DFT results

With HSE06 on r²SCAN+rVV10 geometries, we obtain for La-doped layered hexagonal Al0.75Sc0.25N (16.7% of cation sites, layers held flat) (wz (0001) in-plane lattice, ε∥ = 0%, 1 SQS, Al28Sc12La8N48) (remark: not checked against measurements) a valence band maximum relative to that of the wurtzite film, aligned at the anions of 0.37 eV and an anion-aligned CBM shift from the wurtzite film of -0.34 eV. With HSE06 on r²SCAN+rVV10 geometries, we obtain for AlN with dual cation substitution by Ca (8.33%) and Si (8.33%) in the layered-hexagonal (h-BN-type) phase, layers held planar (wz (0001) in-plane lattice, ε∥ = +2%, 1 SQS, Al40Ca4Si4N48) (remark: not checked against measurements) a valence band maximum relative to that of the wurtzite film, aligned at the anions of 0.74 eV and an anion-aligned CBM shift from the wurtzite film of 0.77 eV. With HSE06 on r²SCAN+rVV10 geometries, we obtain for layered hexagonal (held flat) Al0.75Sc0.25N with Y on 8.33% of the cation sites (clamped to the wurtzite phase's (0001) plane at -1% biaxial strain, one quasi-random Al32Sc12Y4N48 cell) (remark: not checked against measurements) a valence band maximum relative to that of the wurtzite film, aligned at the anions of 1.30 eV and an anion-aligned CBM shift from the wurtzite film of -0.69 eV. With HSE06 on r²SCAN+rVV10 geometries, we obtain for AlN, layered hexagonal structure, planar layers (constrained) (wz (0001) in-plane lattice, ε∥ = +3%) (remark: not checked against measurements) a valence band maximum relative to that of the wurtzite film, aligned at the anions of 1.05 eV and an anion-aligned CBM shift from the wurtzite film of 0.95 eV. Calculations on B-doped layered hexagonal GaN (8.33% of cation sites, layers held flat) (wz (0001) in-plane lattice, ε∥ = -3%, 1 SQS, Ga44B4N48) with HSE06 on r²SCAN+rVV10 geometries (remark: not checked against measurements) yield a valence band maximum relative to that of the wurtzite film, aligned at the anions of -0.34 eV and an anion-aligned CBM shift from the wurtzite film of -0.89 eV. With HSE06 on r²SCAN+rVV10 geometries, we obtain for Sc-doped layered hexagonal GaN (41.7% of cation sites, layers held flat) (wz (0001) in-plane lattice, ε∥ = +2%, 1 SQS, Ga28Sc20N48) (remark: not checked against measurements) a valence band maximum relative to that of the wurtzite film, aligned at the anions of 0.72 eV and an anion-aligned CBM shift from the wurtzite film of 0.15 eV. With HSE06 on r²SCAN+rVV10 geometries, we obtain for In-doped layered hexagonal GaN (33.3% of cation sites, layers held flat) (wz (0001) in-plane lattice, ε∥ = -3%, 1 SQS, Ga32In16N48) (remark: not checked against measurements) a valence band maximum relative to that of the wurtzite film, aligned at the anions of -0.27 eV and an anion-aligned CBM shift from the wurtzite film of -0.46 eV. With HSE06 on r²SCAN+rVV10 geometries, we obtain for layered hexagonal (held flat) AlN with In on 33.3% of the cation sites (clamped to the wurtzite phase's (0001) plane at -2% biaxial strain, one quasi-random Al32In16N48 cell) (remark: not checked against measurements) a valence band maximum relative to that of the wurtzite film, aligned at the anions of 0.22 eV and an anion-aligned CBM shift from the wurtzite film of -0.18 eV. With HSE06 on r²SCAN+rVV10 geometries, we obtain for Sc-doped layered hexagonal AlN (27.1% of cation sites, layers held flat) (wz (0001) in-plane lattice, ε∥ = +1%, 1 SQS, Al35Sc13N48) (remark: not checked against measurements) a valence band maximum relative to that of the wurtzite film, aligned at the anions of 1.35 eV and an anion-aligned CBM shift from the wurtzite film of -0.44 eV. Calculations on Y-doped layered hexagonal GaN (16.7% of cation sites, layers held flat) (wz (0001) in-plane lattice, ε∥ = -1%, 1 SQS, Ga40Y8N48) with HSE06 on r²SCAN+rVV10 geometries (remark: not checked against measurements) yield a valence band maximum relative to that of the wurtzite film, aligned at the anions of 0.28 eV and an anion-aligned CBM shift from the wurtzite film of -0.02 eV. With HSE06 on r²SCAN+rVV10 geometries, we obtain for layered hexagonal (held flat) GaN with Sc on 33.3% of the cation sites (clamped to the wurtzite phase's (0001) plane at +3% biaxial strain, one quasi-random Ga32Sc16N48 cell) (remark: not checked against measurements) a valence band maximum relative to that of the wurtzite film, aligned at the anions of 0.58 eV and an anion-aligned CBM shift from the wurtzite film of 0.30 eV. With HSE06 on r²SCAN+rVV10 geometries, we obtain for AlN with dual cation substitution by Zn (8.33%) and Si (8.33%) in the layered-hexagonal (h-BN-type) phase, layers held planar (wz (0001) in-plane lattice, ε∥ = 0%, 1 SQS, Al40Zn4Si4N48) (remark: not checked against measurements) a valence band maximum relative to that of the wurtzite film, aligned at the anions of 0.92 eV and an anion-aligned CBM shift from the wurtzite film of 0.71 eV. Calculations on Sc-doped layered hexagonal AlN (33.3% of cation sites, layers held flat) (wz (0001) in-plane lattice, ε∥ = +2%, 1 SQS, Al32Sc16N48) with HSE06 on r²SCAN+rVV10 geometries (remark: not checked against measurements) yield a valence band maximum relative to that of the wurtzite film, aligned at the anions of 1.07 eV and an anion-aligned CBM shift from the wurtzite film of -0.43 eV. With HSE06 on r²SCAN+rVV10 geometries, we obtain for Ga-doped layered hexagonal Al0.67Sc0.33N (8.33% of cation sites, layers held flat) (wz (0001) in-plane lattice, ε∥ = -1%, 1 SQS, Al28Sc16Ga4N48) (remark: not checked against measurements) a valence band maximum relative to that of the wurtzite film, aligned at the anions of 1.52 eV and an anion-aligned CBM shift from the wurtzite film of -0.61 eV. Calculations on Y-doped layered hexagonal AlN (16.7% of cation sites, layers held flat) (wz (0001) in-plane lattice, ε∥ = -1%, 1 SQS, Al40Y8N48) with HSE06 on r²SCAN+rVV10 geometries (remark: not checked against measurements) yield a valence band maximum relative to that of the wurtzite film, aligned at the anions of 1.06 eV and an anion-aligned CBM shift from the wurtzite film of -0.18 eV. Calculations on Mg-doped layered hexagonal ZnO (16.7% of cation sites, layers held flat) (wz (0001) in-plane lattice, ε∥ = +3%, 1 SQS, Zn40Mg8O48) with HSE06 on r²SCAN+rVV10 geometries (remark: not checked against measurements) yield a valence band maximum relative to that of the wurtzite film, aligned at the anions of 0.09 eV and an anion-aligned CBM shift from the wurtzite film of 0.40 eV. Calculations on Sc-doped layered hexagonal AlN (50% of cation sites, layers held flat) (wz (0001) in-plane lattice, ε∥ = +1%, 1 SQS, Al24Sc24N48) with HSE06 on r²SCAN+rVV10 geometries (remark: not checked against measurements) yield a valence band maximum relative to that of the wurtzite film, aligned at the anions of 0.67 eV and an anion-aligned CBM shift from the wurtzite film of -0.36 eV. With HSE06 on r²SCAN+rVV10 geometries, we obtain for B-doped layered hexagonal GaN (4.17% of cation sites, layers held flat) (wz (0001) in-plane lattice, ε∥ = -2%, 1 SQS, Ga46B2N48) (remark: not checked against measurements) a valence band maximum relative to that of the wurtzite film, aligned at the anions of -0.28 eV and an anion-aligned CBM shift from the wurtzite film of -0.36 eV. Calculations on Sc-doped layered hexagonal GaN (25% of cation sites, layers held flat) (wz (0001) in-plane lattice, ε∥ = -1%, 1 SQS, Ga36Sc12N48) with HSE06 on r²SCAN+rVV10 geometries (remark: not checked against measurements) yield a valence band maximum relative to that of the wurtzite film, aligned at the anions of 0.70 eV and an anion-aligned CBM shift from the wurtzite film of 0.24 eV.